## bare C54-TiSi2(001), reaction Hf(MeCp)2Me(OMe) → Hf(MeCp)2(OMe)* + Me* (Hf(MeCp)2Me(OMe) = methoxo(methyl)bis(methylcyclopentadienyl)hafnium), 1.57 nm² cell, gas at 10 Pa
transition-state theory on r²SCAN+rVV10 results
remark: this method missed its lab check on sticking probabilities; a lower, reacted state exists; other bonds change too; the product can fall back, so it assumes a further step that takes 1 s; the saddle may be that of another motion; the slab has a lower form; with estimated vibrations
log₁₀ of the net reaction rate per surface site (s⁻¹) at 150 °C, side reactions ignored: 4.1
log₁₀ of the net reaction rate per surface site (s⁻¹) at 250 °C, side reactions ignored: 4.1
log₁₀ of the net reaction rate per surface site (s⁻¹) at 350 °C, side reactions ignored: 4.0
log₁₀ of the net reaction rate per surface site (s⁻¹) at 450 °C, side reactions ignored: 2.0

## bare (110) face of molybdenum, reaction [C4H9S]* + AlCl3 → Cl* + [C4H9S]AlCl2 at a full inhibitor layer of butanethiol (bound by BuSH → C4H9S* + ½ H2; 5.9 per nm²), 1.54 nm² cell, gas at 10 Pa
transition-state theory on r²SCAN+rVV10 results
remark: not checked against measurements; from a constrained structure, not a true saddle; the products lie above the transition state; the top may be a constrained point on the way into the layer; with estimated vibrations
Arrhenius activation energy at 250 °C, relative to the adsorbed state: 2.29 eV
log10 of the pre-exponential factor for the reaction from the adsorbed state in s⁻¹ at 250 °C: 12.6
common logarithm of the forward reaction rate coefficient (per second, from the adsorbed state) at 250 °C: -9.5
log10 of the reaction probability per surface collision at 250 °C: -21.6

## methylated amorphous SiO2 (a model of SiOCH), with 2.8 Si-CH3 and 1.4 OH per nm², bis(N,N'-diisopropylacetamidinato)manganese adsorbed on a full inhibitor layer of (dimethylamino)trimethylsilane (bound by SiMe3(NMe2) + H* → SiC3H9* + C2H7N; 0.7 per nm²), 1.45 nm² cell, gas at 10 Pa
transition-state theory on optB88-vdW//r²SCAN+rVV10 results
remark: not checked against measurements; one patch of a glass that a learned potential made; the slab may have a lower form; with estimated vibrations
log10 of the equilibrium site occupancy (fraction of sites) by the intact molecule at 250 °C, neglecting reactions: -3.3

## monoclinic HfO₂(1̄11) hydroxylated to 2.3 OH/nm² at terminal sites and 2.3 OH/nm² at bridging sites, reaction MoCl5 → MoCl4* + Cl*, 1.31 nm² cell
ωB97M-V//r²SCAN+rVV10 results
remark: not checked against measurements; other bonds change too
energy of the adsorbed products relative to the separated reactants: -4.13 eV

## dimerized Ge(100)-(2×1) surface saturated with one H atom per dimer atom, reaction Ge-H* + MoF6 → Ge-MoF5* + HF, 1.28 nm² cell
rev-vdW-DF2//r²SCAN+rVV10 results
remark: r2SCAN+rVV10 missed its lab check on barriers; the path was followed in a higher electronic state
saddle-point energy relative to the isolated reactants: 0.82 eV

## amorphous WO₃, OH coverage 4.1 nm⁻² (native WOx model), reaction C2H3O2* + H2 → AcOH + H* at a full inhibitor layer of acetic acid (bound by AcOH + OH* → C2H3O2* + H2O; 3.4 per nm²), 1.46 nm² cell, gas at 10 Pa
transition-state theory on HSE06-D3(BJ)//r²SCAN+rVV10 results
remark: r2SCAN+rVV10 missed its lab check on layers' densities and losses; from a constrained structure, not a true saddle; one patch of a glass that a learned potential made; other bonds change too; the loss may only thin the layer; the reference surface relaxed to a lower form; with estimated vibrations
log₁₀ of the net reaction rate per surface site (s⁻¹) at 150 °C, side reactions ignored: -7.2
log₁₀ of the net reaction rate per surface site (s⁻¹) at 250 °C, side reactions ignored: -5.1
log₁₀ of the net reaction rate per surface site (s⁻¹) at 350 °C, side reactions ignored: -3.6
log₁₀ of the net reaction rate per surface site (s⁻¹) at 450 °C, side reactions ignored: -2.5

## TiN(111), with a full layer of O in the places of the next N, and H on one O in three, carrying the product of O-H* + Mo(MeCp)(CO)2(NO) → O-Mo(CO)2(NO)* + MeCpH, reaction Mo(CO)2(NO)* + H2 → Mo(CO)(NO)(H2)* + CO, 0.93 nm² cell
rev-vdW-DF2//r²SCAN+rVV10 results
remark: not checked against measurements; a higher saddle may lie on the way
activation barrier relative to the adsorbed state: 1.60 eV
saddle-point energy relative to the isolated reactants: 1.49 eV

## bare (111) face of copper, tris(tert-butoxy)(hydroxy)silane adsorbed on a full inhibitor layer of butanethiol (bound by BuSH → C4H9S* + ½ H2; 6.1 per nm²), 1.48 nm² cell
r²SCAN+rVV10 results
shortest H···H distance between the molecule and an inhibitor: 1.91 Å
precursor Si height relative to the top of the undisturbed layer (highest heavy atom): 3.6 Å
net Bader charge on the adsorbed molecule: -0.01 e

## hydroxylated monoclinic ZrO2(-111), with 4.5 bridging OH per nm², carrying the product of Ru(dmbd)(CO)3 → Ru(dmbd)(CO)2* + CO, H2 adsorbed, 1.33 nm² cell
transition-state theory on HSE06-D3(BJ)//r²SCAN+rVV10 results
remark: not checked against measurements
Arrhenius E_des for intact molecular desorption at 250 °C: 0.11 eV
decadic logarithm of the molecular desorption rate constant in s⁻¹ at 150 °C: 12.6
decadic logarithm of the molecular desorption rate constant in s⁻¹ at 250 °C: 12.9
decadic logarithm of the molecular desorption rate constant in s⁻¹ at 350 °C: 13.1
decadic logarithm of the molecular desorption rate constant in s⁻¹ at 450 °C: 13.2

## a-MoO₃ with 4.1 OH/nm² (Mo native oxide model), reaction O-H* + MoO2Cl2 → O-MoO2Cl* + HCl at a full inhibitor layer of ethanol (bound by EtOH + OH* → C2H5O* + H2O; 3.4 per nm²), less one molecule per cell,, 1.46 nm² cell
HSE06-D3(BJ)//r²SCAN+rVV10 results
remark: not checked against measurements; a structure isn't fully relaxed; one patch of a glass that a learned potential made
reaction energy from the separated reactants to the separated products: 0.01 eV

## bare (110) face of tungsten, reaction AlMe2(OiPr) → AlC4H10O* + CH3* (AlMe2(OiPr) = isopropoxodimethylaluminium) at a full inhibitor layer of aniline (bound by aniline → C6H6N* + ½ H2; 2.7 per nm²), less one molecule per cell,, 1.48 nm² cell
r²SCAN+rVV10 results
remark: not checked against measurements
saddle-point energy relative to the isolated reactants: -2.09 eV
activation barrier relative to the adsorbed state: 0.09 eV
increase in TS energy caused by the inhibitor, relative to the uninhibited surface, each at its best site: 0.89 eV
energy of the adsorbed products relative to the separated reactants: -2.44 eV

## bare (0001) face of ruthenium, reaction Ru(tmm)(CO)3 → Ru(tmm)(CO)2* + CO* (Ru(tmm)(CO)3 = tricarbonyl(trimethylenemethane)ruthenium) at a full inhibitor layer of acetone (bound by acetone → C3H5O* + ½ H2; 4.4 per nm²), 1.57 nm² cell
r²SCAN+rVV10 results
remark: the inhibitors move aside, over an unknown barrier
shorter reacting Ru–C bond distance at the saddle point: 2.03 Å
longer of the two reacting Ru-C distances at the TS: 2.94 Å
distance between the two reacting ruthenium atoms at the transition state: 3.71 Å